Calculated properties

crystal  symmetry  theory  remark  formation energy referenced to the P-4m2 phases of Li2MgZnAs2 and Li2MgCdAs2 [meV/atom]
Li4Mg2ZnCdAs4  I-42m, #121  LDA (VWN)  doubtful: it includes the strain energy of another functional's geometry  -0.875